Simulation summary

the reaction SiHOC(CF3)(CHC(CF3)(O))* → SiOC(CF3)(CHC(CF3)(O))* + H* on Ru(0001); optB88-vdW//rev-vdW-DF2 (remark: not checked against measurements); energy of reaction with all species adsorbed separately -0.25 eV
reaction Al(N(CH3)2)(CH3)* → Al(CH3)* + N(CH3)2* on Mo(111); r²SCAN+rVV10//rev-vdW-DF2 (remark: this method puts whole depositions too far uphill); energy of reaction with all species adsorbed separately 0.02 eV